Simulation summary

r²SCAN predicts that K substituted at the W position in non-crystalline W2C (averaged over sites) (remark: a learned potential made the glass) has a q_Bader(K) of 0.56 e, a V_B(K) of 13.1 Å³, a μ(K) of 0 Bohr magnetons and a NN distance around K of 2.53 Å. r²SCAN gives an extra K atom in amorphous Ti38B25N37 (relaxed from the largest voids, mean over sites) (remark: a learned potential made the glass) an atoms-in-molecules (AIM) charge on K at the saddle of the easiest diffusion jump of 0.68 e, a volume assigned to potassium by Bader partitioning at the transition state of the lowest-activation-energy hop of 14.7 Å³, a magnetic moment of K at the saddle point of the lowest-barrier hop of 0 Bohr magnetons and a nearest-neighbour distance of K at the saddle point of the lowest-barrier hop of 2.37 Å.